## α-cristobalite SiO$_{2}$(101) surface with a single-silanol density of 4.9 nm⁻², reaction O-Ta(NMe2)4* + OH → O-Ta(NMe2)3(OH)* + NMe2 (ligand's substitution by a radical; following O-H* + Ta(NMe2)5 → O-Ta(NMe2)4* + HNMe2; the grafted Ta is bonded to one O of the surface), 1.63 nm² cell
RPBE//r2SCAN+rVV10 results
remark: not checked against measurements
reaction energy (from the separated reactants to the separated products): -2.45 eV
reaction energy (from the separated reactants to the adsorbed products, before desorption): -2.30 eV
desorption energy of the gaseous product: -0.15 eV

## reaction MoH(Cp)* → Mo(Cp)* + H* on Mo/Si-terminated tetragonal MoSi2(110)
r2SCAN+rVV10//rev-vdW-DF2 results
remark: this method puts whole depositions too far uphill
reaction energy (each species adsorbed separately): 0.91 eV

## BPSG with an atomic ratio B:P:Si = 3:2:14 (modeled as Si$_{28}$B$_{6}$P$_{4}$O$_{75}$), reaction B-O + H2S → B-SH + H-O of one molecule with one B-O bond, mean over 3 typical bonds
PBE0-D3(BJ) on r2SCAN+rVV10 geometries results
remark: the same calculation in r2SCAN+rVV10 missed its lab check on reaction energies; the glass is a bond-switching model; at some sites the attacked bond doesn't fully break
reaction energy (from the free gas and the empty glass, negative if favourable): 0.85 eV

## the reaction Pt(CH3)2(CO)* → Pt(CH3)(CO)* + CH3* on Pt(111)
r2SCAN+rVV10//rev-vdW-DF2 results
remark: this method puts whole depositions too far uphill
reaction energy (each species adsorbed separately): -0.37 eV

## bare a-Al$_{2}$O$_{3}$, etch step *AlBr + HBr(g) → *AlBr-Br + H (on 1 Br) (HBr splitting its H-Br bond; once the site has reacted with 1 HBr), at a site with one Al that starts bonded to O at 1.71, O at 1.79, O at 1.82 and Br at 2.27 Å, 1.11 nm² cell
rev-vdW-DF2//r2SCAN+rVV10 results
remark: not checked against measurements; one patch of a glass that a learned potential made; other bonds change too; the product isn't quite the equation's
reaction energy (from the separated reactants to the product): -0.41 eV

## otherwise clean Si(001)-2×1 with in-plane strain ε∥ = +1.5%, reaction SiH2Cl* → SiH2* + Cl* (decomposition of an adsorbed fragment; the group's Cl moves to a surface Si atom that is three or more bonds from its site, and its Si atom bonds to a surface Si atom that is two bonds from its site) at the two atoms of one dimer (Si-SiH2Cl and Si-Cl), 2.44 nm² cell
HSE06-D3(BJ)//r2SCAN+rVV10 results
remark: not checked against measurements; a state with two lone dangling bonds may have a lower, spin-polarized form; the reference surface relaxed to a lower form
reaction energy: -0.49 eV

## amorphous GeS$_{2}$ network, reaction Ge-S + HCl → Ge-Cl + H-S of one molecule with one Ge-S bond, at one 2.27 Å bond picked as typical, with the attacked Ge bonded to 4 S, and the leaving S to 2 Ge at an angle of 82° to the bond
r2SCAN+rVV10 results
remark: this method missed its lab check on reaction energies; a learned potential made the glass
reaction energy (from the free gas and the empty glass, negative if favourable): -0.13 eV

## H-covered InN(0001), reaction In(CH3)3(g) + H* → In(CH3)2* + CH4(g) (exchange with a surface group; the molecule's C atom bonds to the surface group's H atom, and the rest of the molecule stays on the surface) at a surface In atom, H on three top atoms in four, 1.30 nm² cell
r2SCAN+rVV10 results
remark: not checked against measurements; a carrier lies partly on the slab's underside; its electronic state is in doubt; other bonds change too; the product isn't quite the equation's
reaction energy (from the separated reactants to the separated products): -1.73 eV
desorption energy of the gaseous product: 0.19 eV

## the reaction SiH3F* → SiH3* + F* on Si-terminated ZrSi2(021) (axes c < a < b)
rev-vdW-DF2 results
remark: not checked against measurements
reaction energy (each species adsorbed separately): -1.04 eV

## the reaction Cu(hfac)(vtms)* → Cu(CF3C(O)CC(CF3)O)(vtms)* + H* on Cu(111), hfac: hexafluoroacetylacetonate, vtms: vinyltrimethylsilane, SiC5H12
rev-vdW-DF2 results
remark: this method puts whole depositions too far uphill
reaction energy (each species adsorbed separately): 0.46 eV

## reaction Al(CH3CH(CH2)CH3)(acac)* → Al(CH3CH(CH2)CH3)* + acac* on Al/Cu-terminated θ-CuAl2(101), acac: acetylacetonate
optB88-vdW//rev-vdW-DF2 results
remark: this method puts whole depositions too far uphill
reaction energy (each species adsorbed separately): 0.93 eV

## bare β-Si3N4(0001), etch step ClF3(g) → ClF (on 1 Si) + 2 F (each on 1 Si) (ClF3 breaking its Cl-F bond), 1.50 nm² cell
r2SCAN+rVV10 results
remark: not checked against measurements; the surface is metastable, as it has a lower form
reaction energy (from the separated reactants to the product): -8.47 eV

## elementary step cyclo[C(CH(CH$_{2}$)(CH$_{3}$))CHCHC(CH$_{3}$)CHCH]* + O* -> cyclo[C(C(CH$_{2}$)(CH$_{3}$))CHCHC(CH$_{3}$)CHCH]* + OH* on the Ru(10-15) surface
RPBE//rev-vdW-DF2 results
remark: not checked against measurements
reaction energy (each species adsorbed separately): -0.11 eV

## surface reaction H$_{2}$(ad) → 2 H(ad) on Mo(110) with coadsorbed NH (12.5 nm⁻²), 1.12 nm² cell
rev-vdW-DF2 results
remark: not checked against measurements
reaction energy (each species adsorbed separately): -0.69 eV

## reaction AlH(Cp)* → Al(Cp)* + H* on Al/Ru-terminated RuAl(110)
rev-vdW-DF2 results
remark: this method puts whole depositions too far uphill; an adsorbate's ring lies on the surface, and has nearly left its metal
reaction energy (each species adsorbed separately): 0.09 eV

## reaction TaH2(NH2)Cp2* → TaH2Cp2* + NH2* on N-terminated ε-TaN(10-11)
optB88-vdW//rev-vdW-DF2 results
remark: this method puts whole depositions too far uphill; an adsorbate's ring lies on the surface, and has nearly left its metal
reaction energy (each species adsorbed separately): -1.15 eV